DFT results

| compound | symmetry | theory | calculated least direct gap by G0W0 with spin-orbit coupling [eV] | calculated excess of the least direct gap over the band gap by G0W0 with spin-orbit coupling [eV] |
|---|---|---|---|---|
| double perovskite O6ScSr2Ta | P2_1/c, no. 14 | G0W0 from r2SCAN (with r2SCAN's spin-orbit coupling added) | 5.77 | 0.03 |
| AlGaS4Zn | I-4, no. 82 | G0W0 from r2SCAN (with r2SCAN's spin-orbit coupling added) | 4.55 | 0.00 |
| Cd2O8Sn3 | P4_332, no. 212 | G0W0 from r2SCAN (with r2SCAN's spin-orbit coupling added) | 3.51 | 0.02 |
| CaF4Mg | P2_1/c, no. 14 | G0W0 from r2SCAN | 12.24 | 0.01 |
| SnSr2 | Pnma, no. 62 | G0W0 from r2SCAN (with r2SCAN's spin-orbit coupling added) | 0.73 | 0.00 |
| rhombohedral BaCN2 | - | G0W0 from r2SCAN (with r2SCAN's spin-orbit coupling added) | 4.15 | 0.00 |
| NaScS2 | R-3m | G0W0 from r2SCAN | 4.36 | 0.92 |
| Ga4Sb2SeSn | I-42m, no. 121 | G0W0 from r2SCAN (with r2SCAN's spin-orbit coupling added) | 0.48 | 0.00 |